Formula & Case & Functional & Remark & ¹¹⁵In nuclear quadrupole coupling constant (C_Q) [MHz] & EFG tensor asymmetry \\
\hline
In-Zn-O in the amorphous phase (In:Zn at. ratio 2:1) & In atom (with a share of the trapped electrons; neighbours O at 2.12, 2.19, 2.19, 2.32 and 2.34 Å; nearest metal In at 2.87 Å; 2.07 Å from the defect) at an O vacancy holding one H (charge -1; as H on metal; the missing O was bonded to 3 In; nearest metals In at 1.8 Å, In at 2.1 Å, In at 2.7 Å, In at 3.5 Å and In at 3.6 Å) & r2SCAN & such values missed their lab check, which had only other elements; a learned potential made the glass; it may ionize in a larger cell; metals trap two of the electrons, and in HSE06 such forms are almost never as stable as charge +1 & 164 & 0.64 \\
amorphous In-Ga-Zn-O (In:Ga:Zn = 3:1:1) & In atom (with a share of the trapped electrons; neighbours O at 2.22, 2.25, 2.29 and 2.44 Å; nearest metal Ga at 2.60 Å; 2.46 Å from the defect) at an O vacancy holding one H (charge -1; as H on metal; the missing O was bonded to 4 In; nearest metals In at 2.2 Å, In at 2.3 Å, In at 2.5 Å, In at 2.6 Å and Ga at 3.5 Å) & LAK on r²SCAN geometries & such values missed their lab check, which had only other elements; a learned potential made the glass; it may ionize in a larger cell; metals trap two of the electrons, and in HSE06 such forms are almost never as stable as charge +1; the sign means little, as η is near 1 & -408 & 0.84 \\